Calculated properties

Formula	Symmetry	Case	Method	Remark	Result
C1 Si1 Sn1	No. 44	ε_biax = -1.2% in the (001) plane	CHGNet 0.3.0 (machine-learned potential)	-	frequency of the lowest Γ-point optical mode (negative values denote imaginary frequencies) 69.11 cm-1
Mo1 Re1 S6 Ti1	No. 156	-	PBEsol	-	electronic density of states near the Fermi level (within about 0.2 eV) 0.484 states/eV per atom; maximum local spin moment 0.000 μ_B
Li2 O4 P1 Tl1	No. 121	under uniaxial strain of -0.5% in the [100] direction	PBEsol	-	frequency of the lowest Γ-point optical mode (negative values denote imaginary frequencies) 67.43 cm-1
Au2Al2SSe3	C2	-	HSE06	-	computed direct gap E_g,dir 3.029 eV
Ba2Ga4Se3STe4	Pm	-	r2SCAN	-	m_h* (harmonic average over directions) 0.669 mₑ; maximum phonon frequency at Γ (simulation cell) 334.6 cm-1; alloy formation enthalpy from the Cccm parent compounds BaGa₂Se₂Te₂ and BaGa₂S₂Te₂ -0.013 meV/atom
ordered Al₀.₇₅Ga₀.₂₅	No. 221	-	r2SCAN	without LO-TO splitting	maximum zone-center phonon frequency (no LO-TO splitting) 310 cm-1
La2Fe3MoC4	C222	-	LDA	-	electronic density of states near the Fermi level (within about 0.4 eV) 0.782 states/eV per atom
Al3 V1 Zr2	No. 166	-	r2SCAN	without LO-TO splitting	maximum zone-center phonon frequency (no LO-TO splitting) 461 cm-1
Br6 Cs1 Mg1 Sb1	No. 149	-	PBEsol	-	E_form -1.34 eV per atom
Ag3 Mn1 S4	No. 121	-	PBEsol	-	polycrystalline transverse sound velocity 1.458 km s⁻¹; θ_D from elastic constants 179.9 K
ordered Cd₀.₅Zn₀.₅Se₀.₅Te₀.₅	No. 160	-	vdW-DF-C09	without LO-TO splitting	maximum zone-center phonon frequency (no LO-TO splitting) 187 cm-1
SbO2At	Cmcm	+1% biaxial strain in the (001) plane	HSE06+D3(BJ)	-	energy relative to the unstrained structure 2.712 meV/atom; avg. in-plane stress (+ = tension) 2.235 GPa
Au5 Cr2 Rh1	No. 139	-	r2SCAN+rVV10	-	E_form -0.03 eV per atom
SnHgS2	P-3m1	-	sX-LDA	doubtful: the gap is so narrow that the bands may be crossed or inverted	computed direct gap E_g,dir 0.654 eV
ordered Cd₀.₅Zn₀.₅S₀.₇₅Se₀.₂₅	No. 35	under uniaxial strain of +3.6% in the [010] direction	HSE06	-	computed band gap 2.19 eV
Ba4Pt2ZnCuSb4	Imm2	-2% uniaxial strain along [001]	PET-OMat-S (machine-learned potential)	-	frequency of the lowest Γ-point optical mode (negative values denote imaginary frequencies) 40.85 cm-1